First-principles data

formula; space group; case; functional; E_B measured from E_VBM [eV]; binding energy shift ΔE_B [eV]; initial-state CLS [eV]; final-state contribution to the core-level shift [eV]
silver magnesium tin sulfide (Ag2MgSnS4); I-4, No. 82; S 2p, reference: 2H-TaS2, in space group 194; r2SCAN meta-GGA; 161.18; 0.37; -0.22; 0.59
platinum(II) sulfide; P42/mmc, No. 131; Pt 4f, reference: platinum, in space group 225; r2SCAN meta-GGA; 71.85; 0.78; -0.42; 1.20